Formula & Symmetry & System & Functional & Remark & Result \\
\hline
perovskite CaTiO₃ with 2 substitutional Bi_Ca and 1 V_Ca in 8 formula units & - & lowest arrangement found, stress-free, space group Pm, pseudocubic axes a ≤ b ≤ c & r2SCAN+rVV10 & not checked against measurements; the perovskite cell's tilts and polarity may come from its cation order; the cell is polar, so this may be a frozen ferroelectric's response; includes local shifts around the defects & ionic polarisation using formal charges 18.1 μC cm⁻² \\
indium gallium oxide (amorphous, 2 In per 1 Ga) & - & mean spectrum of 8 random O atoms, defect-free, quenched sample 4, 1 eV broadening, energy scale calibrated to ZnO's measured peak & r2SCAN with half a core hole & such values missed their lab check; a learned potential made the glass & O K-edge XANES onset energy at σ = 0.25 Mb 531.59 eV; absorption-weighted mean photon energy ⟨E⟩ at the O K edge from 528 to 548 eV 538.60 eV; energy of the 1st of 2 peaks in the oxygen K-edge X-ray absorption spectrum 533.8 eV; absorption peak position E_peak at the O K edge (peak 2 of 2) 538.2 eV \\
protonolysis reaction MoH₃Cl(g) + H₂(g) → MoH₄(g) + HCl(g) & - & - & ωB97X-D3(BJ) & - & ΔS‡(298 K, 1 bar) from separated reactants on the triplet surface -85.4 J/(mol K); ΔZPE‡ relative to separated reactants (triplet path) 7.1 kJ mol⁻¹ \\
gaseous Co(vtms)(CO)(NO)⁺ & - & doublet, rearranged, cation of: carbonyl(nitrosyl)(vinyltrimethylsilane)cobalt & ωB97X-D3(BJ) & - & ZPE correction 4.644 eV \\
F_O in a-InGaZnO₄ (cooling rate 270 K/ps) & - & mean over sites & r2SCAN + transition-state theory & a learned potential made the glass; not checked against measurements; a lower hop is often missed; one hop doesn't show how mobile it is; leaves out hops that are too fast for the theory, which lowers the mean & log10 of the lowest-barrier hop rate per second, charge +1, F moving to another site, at 100 °C -5.0; log10 of the lowest-barrier hop rate per second, charge +1, F moving to another site, at 250 °C 0.2; log10 of the lowest-barrier hop rate per second, charge +1, F moving to another site, at 400 °C 3.1 \\
bulk SnF4 & I4/mmm & etch reaction SnF4(s) + 2 Hacnac(g) → SnF2(acnac)2(g) + 2 HF(g) (acnac = 4-iminopent-2-en-2-olate) & RPBE//r2SCAN+rVV10 & only r2SCAN+rVV10 has a lab check's verdict & net reaction energy per atom removed 0.01 eV \\
diffusion of the pair of substitutional Mn and a vacancy on Al sites along the (211) twin boundary in θ-CuAl2 & - & - & DFT-r2SCAN & not checked against measurements & defect segregation energy, E_seg, from the CuAl₂ bulk to the boundary (negative for attraction) -0.51 eV \\
amorphous indium gallium zinc oxide with an atomic ratio of In:Ga:Zn = 2:1:3 & - & O atom (bonded to 2 In and 2 Zn; 2.44 Å from the defect) at an O vacancy with one H 2.6 Å away (charge -1; as H on metal; the missing O was bonded to 3 In and 1 Zn; the metals nearest to the vacant site are In at 1.8 Å, Zn at 2.3 Å, In at 2.3 Å, In at 2.6 Å and Zn at 2.8 Å) & DFT-r2SCAN & such values missed their lab check; a learned potential made the glass; it may ionize in a larger cell; metals trap two of the electrons, and in HSE06 such forms are almost never as stable as charge +1 & C_Q(¹⁷O) 3.00 MHz; electric field gradient asymmetry parameter 0.80 \\
dissociation of adsorbed CH₃CH₂I into adsorbed C₂H₅ and I on F-precovered Rh(111) (9.9 F atoms per nm²) & - & 1.01 nm² cell & RPBE//rev-vdW-DF2 & not checked against measurements & energy of reaction with all species adsorbed separately 0.23 eV \\
N grain-boundary diffusion in fcc Ag along the Σ5 (210)[001] symmetric tilt boundary & - & - & RPBE & the same calculation in r2SCAN missed its lab check & diffusion barrier of interstitial N along [001] 0.23 eV; diffusion barrier of interstitial N along [12̄0] 0.25 eV \\
single adatom of W on Ta(110) with one quarter of its top-layer sites taken by Zr & - & - & r2SCAN+rVV10 & the slab's magnetism may be an artefact; the added element's arrangement is assumed & nearest-neighbour distance to Ta at the preferred adsorption site 2.51 Å; h_ad at the global-minimum site (zero at the clean surface's outermost atom) 1.40 Å; Bader charge q in the most favorable site -0.80 e; abs(m_s) of the adatom from Hirshfeld partitioning, lowest-energy adsorption site 0.00 μB \\
bare Cu(111) surface & - & Si atom (in SiH2; bonded to 2 H, and to 3 Cu of the surface) of the adsorbed product of the step SiH3* → SiH2* + H* (earlier: SiH4 dissociates at its bond to H), coverage 1.14 per nm² & RPBE ΔSCF on r2SCAN+rVV10 geometries & its lab check passed, but had no case like this; the product may have lower forms & Si 2p3/2 binding energy (referenced to the Fermi level, calibrated to one measured line) 99.25 eV \\
niobium & Im3̄m & Ar_Nb at the 1/2⟨111⟩ screw dislocation, Burgers vector 1/2⟨111⟩, line along ⟨111⟩, one defect per 8.5 Å of line & RPBE on PBEsol geometries & the same calculation in r2SCAN missed its lab check in other metals & binding energy to the dislocation (positive = attractive) 0.60 eV \\
reaction HBr* → Br* + H* on Sc/Si-terminated ScSi(010) (axes c < a < b) & - & - & r2SCAN+rVV10//rev-vdW-DF2 & the same calculation in rev-vdW-DF2 missed its lab check; the saddle is mainly another motion than the bond's breaking & energy barrier for the surface reaction from the adsorbed initial state 0.03 eV; transition-state energy relative to the gas-phase reactant -0.43 eV \\
single N atom adsorbed on clean MgO(100) & - & - & DFT-PBEsol & not checked against measurements & adsorption energy referenced to the isolated gas-phase atom (negative if bound) -1.491 eV \\
β-Si₃N₄(0001) surface terminated with 6.0 NH₂ and 6.0 NH per nm² & - & band of the N-H stretch of hydrogen-bonded NH2 bonded to Hf and Si (one mode per cell) at the reacting site after the step N-H* + HfI4 → N-HfI3* + HI, 1.5 nm² cell & r2SCAN+rVV10 & not checked against measurements; the product may have lower forms & IR intensity per cell from the dynamic dipole normal to the surface 17 km/mol \\
niobium arsenide & I4₁md & unsupported (001) film with a thickness of 2.95 nm, made, 20 atomic layers, unlike faces with the top one Nb-terminated, with 8.3 H atoms/nm² adsorbed in an ordered layer on the top face & RPBE on rescaled r2SCAN geometries & functionals differ widely on its moments & maximum magnetic moment per atomic site 0.00 μB \\
tetragonal rutile tin dioxide & - & molybdenum-on-tin substitution, in its lowest form at each charge & DFT-HSE06 & not checked against measurements & relaxation volume ΔV_rel of the +1 charge state, Fermi energy at the valence band edge -4.5 Å3; relaxation volume at charge +1, Fermi level at the bottom of the conduction band 4.3 Å3 \\
wurtzite aluminum nitride & - & manganese-on-aluminum substitution, net spin 4 μB at charge 0 and 5 μB at charge -1 & DFT-r2SCAN & - & mass-weighted lattice relaxation ΔQ between the 0 and -1 charge states 1.14 amu^½ Å; largest single-atom relaxation between charge states 0 and -1 0.19 Å \\
amorphous indium gallium zinc oxide with an atomic ratio of In:Ga:Zn = 2:1:2 & - & Ga atom (bonded to 4 O; 3.80 Å from the defect) at interstitial H (charge +1; as a hydroxyl; nearest metals Zn at 2.4 Å, Zn at 2.4 Å, In at 2.5 Å, In at 2.6 Å and Ga at 2.7 Å) & DFT-r2SCAN & not checked against measurements; a learned potential made the glass; without the cell's charged background, about 0.2 eV higher per unit of positive charge; with the core hole its sign may differ & initial-state Ga 1s core-level binding energy shift relative to the Ga average in the defect-free film -0.02 eV; initial-state ΔBE(Ga 1s) vs. the same atom without the defect 0.07 eV \\
silicon & Fd3̄m & substitutional O on the Si site at the 30° Shockley partial dislocation, Burgers vector 1/6⟨112⟩, line along ⟨110⟩, glide plane (111), core structure: glide set, with its core atoms paired along the line, one defect per 15.4 Å of line & dielectric-dependent r2SCAN hybrid on r2SCAN geometries & the same calculation in r2SCAN missed its lab check & dislocation binding energy of the defect with charge 0, positive if attractive 1.82 eV \\
clean RuO₂(110) surface & - & ordered monolayer of the phosphonic acid C6H7O3P (R-PO(OH)2 → RPO3H* + H*, R = phenyl, H* on a surface anion), 3.4 molecules per nm², 2 per cell & r2SCAN+rVV10 on rev-vdW-DF2 geometries & this kind of calculation missed its lab check; r2SCAN+rVV10's magnetism here may be an artefact; such changes were mostly too negative; without spin, though the layer may be magnetic & ΔWF upon coating -0.61 eV \\
IrSi & Pnma & Ta on Ir's site & DFT-r2SCAN & not checked against measurements & heat of solution of tantalum (references: bulk Ta and bulk Ir) 0.83 eV \\
pristine (110) facet of AlAs & - & reaction As(CH3)3(g) → As(CH3)2* + CH3* (dissociative adsorption; As(CH3)2 goes to the As atom and CH3 to the Al atom) at two bonded surface atoms (bare Al and bare As), 1.36 nm² cell & HSE06-D3(BJ)//r2SCAN+rVV10 & its k-points omit Γ, so the gap may be too wide & calculated E_gap (thin slab, incl. surface states, before reaction) 2.20 eV; highest occupied level of the slab relative to the vacuum level before the reaction -6.00 eV; lowest unoccupied energy level of the starting slab with respect to vacuum -3.81 eV; calculated band gap of the thin slab at the transition state (surface states included) 1.03 eV; calculated gap between the highest occupied and lowest unoccupied levels of the thin slab bearing the adsorbed products (surface states included) 2.23 eV \\